Within LAK, B19 WIr (remark: not checked against measurements) is found to have a Fermi surface area summed over both spins of 38.9 Å⁻², a mean Fermi velocity of 6.81 ×10⁵ m/s and a density of states at the Fermi level of 0.582 states/(eV atom). Within rev-vdW-DF2 with spin-orbit coupling, a stack of MoSe2, WSe2 and MoSe2 (bottom to top) in AbA BcB AbA stacking (sites lettered from the bottom, anions in capitals, strained to a common lattice) (remark: not checked against measurements) is found to have a share of the conduction band minimum on layer 2 from the bottom of 31 % and a share of the conduction band minimum on layer 3 from the bottom of 35 %. Within harmonic transition-state theory on RPBE//rev-vdW-DF2, Si3H8(a) → SiH3SiH2(a) + SiH3(a) at the Si-terminated Mo5Si3(110) surface (remark: it probably has a faster way to split; only an estimate, as no saddle converged; a reactant or product has no intact minimum) is found to have a log10 of the backward rate constant in s⁻¹ (300 °C, per site at unit coverages) of -6.9. An O atom (bonded to 2 In and 1 Ga; to 2 In and 2 Ga without the defect; 2.95 Å from the defect) at an O vacancy (charge +2; the missing O was bonded to 2 In and 1 Ga; nearest metals In at 2.0 Å, In at 2.4 Å, Ga at 2.6 Å, Ga at 3.0 Å and Ga at 3.4 Å) in amorphous 3:2:1 indium-gallium-zinc oxide was studied in r²SCAN (remark: such values missed their lab check; a learned potential made the glass), where its quadrupole coupling C_Q of ¹⁷O equals 4.20 MHz and its field-gradient asymmetry η equals 0.60. Within HSE, an O vacancy holding one H (charge 0; as H on metal; the missing O was bonded to 1 In and 2 Zn; nearest metals Zn at 1.9 Å, In at 2.4 Å, Zn at 2.9 Å, Ga at 3.1 Å and Ga at 3.4 Å) in reduced-density amorphous InGaZnO4 (ρ = 5.24 g cm⁻³) (remark: not checked against measurements; a learned potential made the glass; the structure isn't a minimum in HSE06) is found to have an energy relative to the mean of the two neighbouring charge states (positive if this form is never stable) of 1.28 eV. gaseous Re(OMe) (name: methoxorhenium) was studied in ωB97X-D3(BJ), where its zero-point energy equals 1.125 eV, its lowest harmonic wavenumber equals 87 cm-1 and its highest harmonic wavenumber equals 3128 cm-1. Within r2SCAN+rVV10, single Sn adatom on a free-standing pristine 1H-MoTe2 monolayer (remark: this method missed its lab check; a lower state that displaces an atom of the sheet isn't counted) is found to have a binding energy (at its deepest site, against the free atom, positive if bound) of 1.20 eV and an energy relative to bulk Sn (at its deepest site) of 2.19 eV. a homonuclear pair of neutral osmium atoms in isolation (lowest electronic state found) was studied in scalar-relativistic r2SCAN, where its highest occupied orbital energy (1.6 Å apart) equals -3.55 eV, its highest occupied orbital energy (1.8 Å apart) equals -3.82 eV and its highest occupied orbital energy (2 Å apart) equals -4.35 eV. Within PBEsol ΔSCF on r2SCAN geometries, a substitutional bismuth dopant complexed with a substitutional tin dopant in diamond cubic Si (charge +1, atom: Sn with 3 Si at 2.51 Å and 1 Bi at 2.79 Å, part of the defect) (remark: such values missed their lab check, which had only other elements; one k-point can split like atoms by about 0.3 eV) is found to have a core-level Sn 3d binding-energy shift (relative to Sn on Si's site at charge 0) of 0.48 eV. a free-standing (001) film of 8 cation layers cut from tetragonal (P42/nmc) HfO2 (indexed on a 3.6 × 3.6 × 5.2 Å cell, bare) was studied in r2SCAN+rVV10 (remark: not checked against measurements), where its surface energy (mean of both faces) equals 1.78 J/m², its energy relative to the bulk monoclinic (P21/c) phase equals 480.3 meV per cation, its energy of the crystal that it was cut from relative to the bulk monoclinic (P21/c) phase equals 127.8 meV per cation and its magnitude of the difference between its faces' vacuum levels equals 0.00 eV. Within DD-r2SCAN + one-dimensional multiphonon theory with HSE06 coupling, a carbon–silicon divacancy in 4H-SiC (on the hexagonal site of Si and the quasi-cubic site of C, net spin 2 μB at charge 0 and 1 μB at charge -1, in a metastable form at charge -1) (remark: the spin is unsure; from an extrapolated curve; other routes probably dominate; such values missed their lab check badly, and real capture can be far faster) is found to have a direct multiphonon capture cross-section at 300 K (electron capture at charge 0) of 1.3e-19 cm². Within transition-state theory on r2SCAN+rVV10, the reaction Si-O + CH3OH → Si-OCH3 + H-O of one molecule with one Si-O bond in amorphous SiO2 network (at one 1.62 Å bond picked for a low product, with the attacked Si bonded to 4 O, and the leaving O to 2 Si at an angle of 143° to the bond) (remark: not checked against measurements; a learned potential made the glass; may be several orders of magnitude too high; no tunnelling or back reaction) is found to have a log10 of the rate constant in s⁻¹ (once the molecule is beside the bond, 25 °C) of -3.5 and a log10 of the rate per bond in s⁻¹ (in equilibrium with the gas at 1 bar, 25 °C) of -5.2. Substitutional antimony on the nitrogen site in beta-Si3N4 (on the N site with 3 Si neighbours at a mean 1.74 Å, net spin 1 μB at charge -3 and 0 μB at charge -4) was studied in HISS (remark: it has rearranged away from the named sites; one charge is never the lowest (negative U); an unsure charge correction), where its mass-weighted displacement ΔQ between the charge states (-3/-4) equals 3.88 amu^½ Å and its largest displacement of an atom between the charge states (-3/-4) equals 0.29 Å. An O atom (neighbours Ga at 1.82 Å (which has 4 O), Ga at 1.88 Å (5 O), Ga at 1.97 Å (6 O)) in amorphous form of Ga2O3 (defect-free, quenched sample 2, 1 eV broadening, energy scale calibrated to ZnO's measured peak) was studied in LAK with a full core hole on r2SCAN geometries (remark: not checked against measurements; a learned potential made the glass), where its peak cross-section of the O K-edge absorption (1st of 2 peaks) equals 1.38 Mb and its peak cross-section of the O K-edge absorption (2nd of 2 peaks) equals 0.83 Mb. SiH3N(C(CH3)(NCH(CH3)2))(CH(CH3)2) adsorbed on Ni/Si-terminated NiSi(111) was studied in r2SCAN+rVV10//rev-vdW-DF2 (remark: the same calculation in rev-vdW-DF2 missed its lab check on binding energies), where its harmonic free energy of adsorption at 10 Pa (200 °C) equals 0.01 eV, its harmonic free energy of adsorption at 10 Pa (300 °C) equals 0.33 eV and its harmonic free energy of adsorption at 10 Pa (400 °C) equals 0.64 eV. Within rev-vdW-DF2, rhombohedral IrF3 (iridium fluoride) (space group R-3c) (remark: not checked against measurements) is found to have a harmonic free energy of formation at 200 °C (from solid Ir and F2 gas at 1 bar) of -1.019 eV/atom, a harmonic free energy of formation at 300 °C (from solid Ir and F2 gas at 1 bar) of -0.956 eV/atom and a harmonic free energy of formation at 400 °C (from solid Ir and F2 gas at 1 bar) of -0.894 eV/atom. Zr5GeSb3 (space group P63/mcm) (r2SCAN structure) was studied in LAK, where its product ρλ of resistivity and mean free path (constant mean free path, along a) equals 32.2 ×10⁻¹⁶ Ω m², its product ρλ of resistivity and mean free path (constant mean free path, along c) equals 18.1 ×10⁻¹⁶ Ω m² and its product ρλ of resistivity and mean free path (constant mean free path, from the conductivity's mean over directions) equals 25.5 ×10⁻¹⁶ Ω m². Within r²SCAN, a Zn atom (neighbours O at 1.96, 1.96, 1.98 and 2.10 Å; H at 1.79 Å; nearest metal Zn at 2.96 Å; 1.79 Å from the defect) at interstitial H (charge 0; as H on metal; nearest metals Zn at 1.8 Å, Ga at 1.9 Å, Ga at 2.8 Å, Ga at 2.8 Å and Zn at 3.1 Å) in amorphous 1:3:2 indium-gallium-zinc oxide (remark: a learned potential made the glass; this form is never the stable one in HSE06) is found to have a net s spin on the atom (in its PAW sphere) of -0.011 electrons, a net p spin on the atom (in its PAW sphere) of -0.003 electrons and a net d spin on the atom (in its PAW sphere) of 0.067 electrons. Interstitial Ta in zinc-blende AlP (space group F-43m) was studied in HSE (remark: a lower state may be missing; this method missed its lab check), where its highest stable charge equals 2 e and its lowest stable charge equals 0.00 e. Within ωB97X-D3(BJ), the pre-reaction complex of the gas-phase silylation AlF3 + SiH4 → Al(SiH3)F2 + HF (singlet) is found to have a H-F distance (bond that the reaction forms) of 2.59 Å and a H-F Mayer bond order (bond that the reaction forms) of 0.00. Within r2SCAN+rVV10, wurtzite GaN containing 33.3 at.% dysprosium relative to total cations (stress-free, one quasi-random Ga32Dy16N48 cell) (remark: not checked against measurements) is found to have a static permittivity perpendicular to c (at fixed strain) of 11.43 and a static permittivity along c (at fixed strain) of 14.43. Within transition-state theory on RPBE with r2SCAN+rVV10's prefactor, a single Ru adatom on Cu(110) (remark: the same calculation in r2SCAN+rVV10 missed its lab check on barriers; the adatom is metastable, as it's lower once it enters or rearranges the surface) is found to have a rate per path of hopping in the easiest direction (25 °C) of 510000 s⁻¹, a rate per path of hopping in the easiest direction (100 °C) of 1.1e+07 s⁻¹, a rate per path of hopping in the easiest direction (250 °C) of 3.9e+08 s⁻¹ and a rate per path of hopping in the easiest direction (400 °C) of 2.8e+09 s⁻¹. Tetrakis(dimethylamido)hafnium adsorbed on a full inhibitor layer of pyridine (bound by pyridine → C5H4N* + H*; 3.8 per nm²), less one molecule per cell, on bare C54-TiSi2(001) (1.57 nm² cell) was studied in transition-state theory on r2SCAN+rVV10 (remark: not checked against measurements; the slab has a lower form; with estimated vibrations), where its Arrhenius activation energy of molecular desorption (250 °C) equals 0.84 eV, its log10 of the prefactor of molecular desorption in s⁻¹ (250 °C) equals 19.1, its log10 of the rate constant of molecular desorption in s⁻¹ (150 °C) equals 9.1, its log10 of the rate constant of molecular desorption in s⁻¹ (250 °C) equals 11.0 and its log10 of the rate constant of molecular desorption in s⁻¹ (350 °C) equals 12.3. Within BEEF-vdW on rescaled rev-vdW-DF2 geometries, S in place of one Sc atom 0.2 Å below the Al/Sc-terminated Al3Sc(111) surface (S relaxes off the site) (remark: the same calculation in rev-vdW-DF2 missed its lab check on pure metals) is found to have a substitution energy (S taken from gaseous H2S minus H2, Sc returned to solid Sc) of 0.70 eV and a segregation energy (from the like site 4.9 Å deep, negative if this site is favored) of -1.94 eV.